clean AlN(11-20) surface, neutral Be atom on Al's site, 1.07 nm² supercell
functional: HSE06-D3(BJ)//r2SCAN+rVV10
remark: includes a rearrangement of the surface; its k-points omit Γ, so the gap may be too wide
theoretical slab band gap with Be in the top atomic layer: 1.51 eV
top of the occupied states of the slab with Be in the surface atomic layer, relative to vacuum: -6.16 eV
lowest unoccupied state of the slab with Be in the first atomic layer, relative to E_vac: -4.65 eV
theoretical slab gap (with surface states) for Be in the second atomic layer: 1.58 eV
energy of the highest occupied slab level, Be in the second atomic layer, vacuum-referenced: -6.26 eV
lowest empty level of the slab with Be in the second atomic layer, with respect to the vacuum level: -4.68 eV

amorphous SiO2 with 4.1 F per nm², etch step (*O)SiF3 + *Si-F → *O-*Si + SiF4(g), where the two that stay were already bonded before the step (SiF4 leaving, with a neighbour's F; once the site has reacted with 1 HF), at the Si that starts bonded to F at 1.56, F at 1.57, F at 1.57 and O at 1.61 Å, whose 1.61 Å bond breaks, 1.45 nm² cell
functional: HSE06-D3(BJ)//r2SCAN+rVV10
remark: one edge is a state of the slab's back; one patch of a glass that a learned potential made; one site of one small amorphous model; the saddle covers only part of the step; the saddle may be that of another motion; the surface is metastable, as it has a lower form
theoretical thin-slab energy gap at the reaction saddle point, taking surface states into account: 6.77 eV